Calculated properties

formula  symmetry  theory  remark  highest optical phonon frequency at Γ [cm⁻¹]
HfZr₃Se₈  P3̄m1  r2SCAN+rVV10  without LO-TO splitting  260